First-principles data

With r2SCAN, we obtain for cubic sodium hexafluoroantimonate(V) in No. 225 (+1.5% [111] uniaxial strain) (remark: doubtful) a shortest distance from Na to its first shell of neighbours of 2.248 Å, a longest distance from Na to its first shell of neighbours of 2.248 Å and a mean transverse strain of -0.669 %.